Computed values

Compound	Case	Functional	Remark	Energy required to desorb the volatile reaction product [eV]
β-Si3N4(0001) with 6.0 NH and 6.0 Si-H per nm²	etch step (*N)2(*NH)SiH + HF(g) + NH3(g) → (*N)(*NH)SiHF + *NH + NH3(g) (HF breaking the Si-N back bond (to *N), with NH3 as the proton's relay), 1.50 nm² cell	HSE06-D3(BJ)//r²SCAN+rVV10 with a ωB97M-V cluster correction	not checked against measurements; a better way to the gas may need less	0.31
α-cristobalite SiO2(101) with 4.9 × 10¹⁴ Si-CH3 cm⁻²	etch step (*O)3Si(CH3) + HF(g) + H2O(g) → (*O)2SiF(CH3) + *OH + H2O(g) (HF breaking the Si-O back bond, with H2O as the proton's relay), 1.63 nm² cell	HSE06-D3(BJ)//r²SCAN+rVV10 with a CCSD(T) cluster correction	not checked against measurements; a better way to the gas may need less	0.14